Within r2SCAN with HSE06's shift, amorphous Ti59Ba24Ta17 oxide (remark: a learned potential made the glass) is found to have a computed optical gap E_opt from Tauc extrapolation of 4.334 eV and a refractive index (633 nm) of 2.147.

A Co(Al) center in glassy LaAlO₃ was studied in HSE06 hybrid DFT (remark: this method missed its lab check; a learned potential made the glass; only 2 of 6 sites gave a value), where its standard deviation over sites of the vertical charge transition level above the VBM, charge -1 to -2 equals 0.01 eV.

Within r2SCAN+rVV10, glassy ITO (Sn:In = 56:44) (remark: a learned potential made the glass) is found to have a harmonic lattice specific heat CV at 500 K of 0.429 J g⁻¹ K⁻¹ and a harmonic lattice specific heat CV at 600 K of 0.442 J g⁻¹ K⁻¹.

Within HSE06 hybrid DFT, interstitial B in amorphous Y2O3 (remark: this method missed its lab check; a learned potential made the glass; only 2 of 6 sites gave a value) is found to have a standard deviation over sites of the vertical charge transition level above the VBM, charge +2 to +1 of 0.21 eV.

glassy gallium-arsenic-selenium (12 at.% Ga, 33 at.% As and 55 at.% Se) was studied in r2SCAN+rVV10 (remark: a learned potential made the glass), where its mean Born charge of As equals 1.43 e, its mean Born charge of Ga equals 2.50 e and its mean Born charge of Se equals -1.40 e.

Within r2SCAN+rVV10, glassy Al-Y-Si-O (cation ratio Al:Y:Si = 54:24:22) (remark: a learned potential made the glass) is found to have a harmonic lattice specific heat CV at 500 K of 0.804 J g⁻¹ K⁻¹ and a harmonic lattice specific heat CV at 600 K of 0.845 J g⁻¹ K⁻¹.

Within HSE06 hybrid DFT, a Sb(Al) center in glassy Al₂O₃ (average over sites) (remark: this method failed its lab check; a learned potential made the glass) is found to have a transition level ε(2+/0) measured from the VBM of 2.13 eV and a transition level ε(2+/0) measured down from the CBM of 3.34 eV.

glassy germanium-arsenic-sulfur (31 at.% Ge, 37 at.% As and 32 at.% S) was studied in r2SCAN+rVV10 (remark: a learned potential made the glass; its conductivities tend to be high), where its 300 K min. thermal conductivity (Cahill-Pohl) equals 0.43 W/mK, its Cahill minimum lattice thermal conductivity κ_min at high temperature equals 0.44 W/mK, its longitudinal sound velocity equals 3.19 km/s and its shear wave speed equals 1.81 km/s.

glassy Hf-Ba-Al-O (cation ratio Hf:Ba:Al = 66:18:16) was studied in r2SCAN with HSE06's shift (remark: a learned potential made the glass), where its computed optical gap E_opt from Tauc extrapolation equals 5.549 eV and its refractive index (633 nm) equals 1.961.

glassy B₀.₃₆₈C₀.₆₃₂:H (32 at.% H, 2.374 g/cc) was studied in r2SCAN+rVV10 (remark: a learned potential made the glass; the glass is under strong stress; this method failed its lab check; its conductivities tend to be low), where its 100 K thermal conductivity by the Allen-Feldman (AF) method equals 0.439 W/mK, its 150 K thermal conductivity by the Allen-Feldman (AF) method equals 0.782 W/mK, its 200 K thermal conductivity by the Allen-Feldman (AF) method equals 1.10 W/mK, its 250 K thermal conductivity by the Allen-Feldman (AF) method equals 1.36 W/mK, its 400 K thermal conductivity by the Allen-Feldman (AF) method equals 1.91 W/mK and its 500 K thermal conductivity by the Allen-Feldman (AF) method equals 2.12 W/mK.

glassy Hf-Lu-O (cation ratio Hf:Lu = 73:27) was studied in r2SCAN+rVV10 (remark: a learned potential made the glass), where its mean Born charge of Hf equals 4.90 e, its mean Born charge of Lu equals 3.76 e and its mean Born charge of O equals -2.46 e.

Within r2SCAN+rVV10, glassy Si₂₅.₄Y₁₆.₂O₂₅.₁N₃₃.₃ (remark: a learned potential made the glass) is found to have a 300 K min. thermal conductivity (Cahill-Pohl) of 1.2 W/mK, a Cahill minimum lattice thermal conductivity κ_min at high temperature of 1.5 W/mK, a longitudinal sound velocity of 6.89 km/s and a shear wave speed of 3.70 km/s.